[TASK] an N vacancy with added F near the interface of h-BN on monolayer WSe2, 1.9 Å into the h-BN from interface 1 (remark: one site in one model; a metastable level in HSE06; includes a wider rearrangement of the stack; the same calculation in HSE06 missed its lab check): energy separation from the monolayer WSe₂ VBM up to the (+2/+1) transition level = 0.42 eV